[r²SCAN] delta-HfN: bulk resistivity at room temperature = 16 μΩ cm [lab value: resistivity 32 μΩ cm (300 K)]
[r²SCAN] LaIn3 in Pm-3m: bulk resistivity at room temperature = 18 μΩ cm [lab value: resistivity 15.7 μΩ cm (AuCu3 type, single crystal, 300 K, four-probe dc)]
[PBEsol] Ti in P6/mmm: bulk resistivity at room temperature = 51 μΩ cm [lab value: Ti (phase not stated): resistivity 42 μΩ cm (293 K, pure bulk)]
[r²SCAN] hexagonal ReB2, at 4 gigapascals: bulk resistivity at room temperature = 6 μΩ cm
[PBEsol] D022 NbAl3 in I4/mmm (remark: doubtful): bulk resistivity at room temperature = 21 μΩ cm
[r²SCAN] B32 InNa: bulk resistivity at room temperature = 28 μΩ cm
[r²SCAN] TiHfC in R3m, #160: bulk resistivity at room temperature = 34 μΩ cm
[r²SCAN] NbZrSi in P3m1, #156: bulk resistivity at room temperature = 24 μΩ cm